Task: estimate the r2SCAN result for Ni2Pt2H (R-3m).
Answer: density 15.50 g/cm³, energy above competing phases 80 meV/atom, cohesive energy 4.63 eV/atom and states at Fermi level 0.71 per eV per atom

Q: What does r2SCAN+rVV10 give for La₃CBi (#127) (no spin)?
A: The density is 7.53 g/cm³, the cohesive energy is 5.24 eV/atom and the states at Fermi level is 0.718 per eV per atom.

Q: What does r2SCAN give for Ra₂Hf₆N₉ (#14)?
A: The density is 10.49 g/cm³, the energy above competing phases is -8 meV/atom, the cohesive energy is 6.65 eV/atom and the states at Fermi level is 0.23 per eV per atom.

Task: estimate the r2SCAN+rVV10 result for KPt₃In₅Ga (#164).
Answer: density 8.41 g/cm³, energy above competing phases 42 meV/atom, cohesive energy 4.05 eV/atom and states at Fermi level 0.39 per eV per atom

Q: What does r2SCAN+rVV10 give for MgInGaS₄ (#91)?
A: The density is 3.93 g/cm³, the energy above competing phases is 29 meV/atom and the cohesive energy is 3.87 eV/atom.

Q: What does r2SCAN give for HfSn₂O₄ (#135)?
A: The density is 6.62 g/cm³, the energy above competing phases is 79 meV/atom and the cohesive energy is 5.82 eV/atom.

Task: estimate the HSEsol result for Cs₁₆Ag₇Bi₈InBr₄₈ (#79).
Answer: density 4.96 g/cm³ and energy above competing phases 21 meV/atom

Q: What does r2SCAN+rVV10 give for K₃AlTe₃ (#14)?
A: The density is 3.26 g/cm³, the energy above competing phases is -55 meV/atom and the cohesive energy is 3.12 eV/atom.